Computed values

PET-MAD, by classical dynamics run on Na5TaWS8 in P-4, #81, element: Na, temperature: 600, vacancies: 2 finished: log₁₀ D*(Na) (value or upper bound, 600 K, 2% Na vacancies, uMLIP MD) = -4.82 cm²/s, log10 partial ionic conductivity of sodium at 600 K with 2% of Na sites unoccupied (MD with a universal ML force field, value or upper bound) = 0.16 S/cm, activation energy for Na diffusion with 2% Na vacancies from MD with a universal potential = 0.14 eV